CsCl-type CoAl, same cell size and shape as CoFe by r2SCAN (remark: doubtful) → mean Fermi velocity 3.349 10⁵ m/s